Computed values

PET-OMat-S (machine-learned potential) gives the PtSbSe (100) surface (Pmn2₁) (10.2 Å thin film) a surface energy σ of 0.6 J m⁻².

sX-LDA predicts that the (11-20) surface of NaLaSe2 (R-3m) (13.0 Å film) (remark: doubtful: it includes the strain energy of another functional's geometry) has a surface energy σ of 0.8 J m⁻².

MACE-MPA-0 (machine-learned potential) predicts that the (10-10) surface of ScRhAs (P-62m) (11.4 Å film) has a surface energy σ of 1.4 J m⁻².

DFT-HSE06 gives the Au₄Si (110) surface (I-42m) (4.0 Å thin film) (remark: doubtful: it includes the strain energy of another functional's geometry) a surface energy σ of 0.8 J m⁻².

DFT-r2SCAN predicts that the Ti₆C₃O₂ (110) surface (C2/m) (4.3 Å thin film) has a surface energy σ of 2.8 J m⁻².

vdW-DF-cx predicts that the In₃Rh₇ (110) surface (C2/m) (7.7 Å thin film) (remark: doubtful: it includes the strain energy of another functional's geometry) has a surface energy σ of 2.2 J m⁻².

DFT-PBEsol predicts that the (10-10) surface of Pb2Sn2S3Se (R-3m) (4.8 Å film) has a surface energy σ of 0.3 J m⁻².

DFT-PBEsol predicts that the SnCu₂P₂ (10-11) surface (P-3m1) (5.9 Å thin film) has a surface energy σ of 0.6 J m⁻².

r2SCAN+rVV10 gives the La₆NO₅ (010) surface (C2/m) (10.9 Å thin film) a surface energy σ of 1.5 J m⁻².

WC gives the Ni₃Co₃W₂ (10-10) surface (R32) (9.7 Å thin film) (remark: doubtful: it includes the strain energy of another functional's geometry) a surface energy σ of 3.3 J m⁻².

vdW-DF3-opt2 predicts that the Pd₃Mo₂ (101) surface (I4/mmm) (8.1 Å thin film) (remark: doubtful: it includes the strain energy of another functional's geometry) has a surface energy σ of 2.7 J m⁻².

AM05 gives the (100) surface of TiRuAgAl (I-4m2) (5.6 Å film) (remark: doubtful: it includes the strain energy of another functional's geometry) a surface energy σ of 2.1 J m⁻².

PET-OMAD-S (machine-learned potential) predicts that the Pd₂SrP₄ (100) surface (I4/mmm) (13.8 Å thin film) has a surface energy σ of 0.7 J m⁻².

PET-OMAD-S (machine-learned potential) predicts that the ZnCaBa (110) surface (P4/mmm) (5.5 Å thin film) has a surface energy σ of 0.3 J m⁻².

DFT (LDA) gives the Ni₂CoMn (100) surface (I4/mmm) (6.9 Å thin film) (remark: doubtful: it includes the strain energy of another functional's geometry) a surface energy σ of 3.3 J m⁻².

WC gives the SnCd₂S₂Se (11-20) surface (P3m1) (9.9 Å thin film) (remark: doubtful: it includes the strain energy of another functional's geometry) a surface energy σ of 0.5 J m⁻².

DFT-r2SCAN gives the ZnPdYb (001) surface (Pnma) (11.7 Å thin film) a surface energy σ of 1.2 J m⁻².

DFT-PBEsol predicts that the (100) surface of SrCa2Zn2 (I4/mmm) (4.9 Å film) has a surface energy σ of 0.5 J m⁻².

DFT-PBEsol predicts that the BiAgCs₂Cl₆ (100) surface (I4/m) (15.1 Å thin film) has a surface energy σ of 0.2 J m⁻².

DFT-r2SCAN gives the ordered In₀.₅Ga₀.₅N (100) surface (Pmc2₁) (8.3 Å thin film) a surface energy σ of 1.6 J m⁻².

DFT-HSE06 predicts that the HgMnK₂Cl₆ (110) surface (P-1) (10.8 Å thin film) (remark: not the ground state) has a surface energy σ of 0.0 J m⁻².

DFT-HSE06 predicts that the InPd₂La₃Mg₃ (10-10) surface (P-62m) (6.5 Å thin film) (remark: doubtful: it includes the strain energy of another functional's geometry) has a surface energy σ of 1.0 J m⁻².

EAM (force field) gives the NiPt₄Co (101) surface (P4/mmm) (10.5 Å thin film) a surface energy σ of 2.8 J m⁻².

MACE-MPA-0 (machine-learned potential) predicts that the In₂IrO₆ (001) surface (P4₂/mnm) (9.8 Å thin film) has a surface energy σ of 1.2 J m⁻².